When Si–C bond cleavage in the low-k organosilicate cluster model SiF3–CH3 by F⁻ with NH4⁺ in aqueous solution (3 further explicit waters, etchant at 1 mol/L, its parts already together, associative path) is calculated with DLPNO-CCSD(T)/CBS//B3LYP-D4 plus ωB97M-V/SMD solvation (remark: this method missed its lab check), the G(product complex) − G(separated reactants) at 25 °C is -104.9 kJ mol⁻¹.

We ran r2SCAN-D4/SMD//B3LYP-D4 on H2PO4⁻-mediated Hf–O bond scission in the HfO2 model cluster Hf(OH)3-OHf(OH)3 in water (3 further explicit waters, etchant at 1 mol/L, a path on which the metal first binds the new group) (remark: this method missed its lab check; includes the metal's uptake of water; the metal may hold too few waters; forms with a further bridge, which can be much lower, were left out) and found that its G(product complex) − G(separated reactants) at 25 °C is -70.5 kJ mol⁻¹.